Y-Co-In compound Y2CoIn8 [P4/mmm, #123]
functional: r2SCAN meta-GGA
average Bader volume of Y: 16.9 Å3
average Bader volume of Co: 15.8 Å3
average Bader volume of In: 25.3 Å3

strontium magnesium silicide (Sr2Mg3Si4) [C2/m, #12]
functional: r2SCAN meta-GGA
C11: 105 GPa
C12: 28.7 GPa
C13: 31.2 GPa
C22: 109 GPa
C23: 24.8 GPa
C33: 119 GPa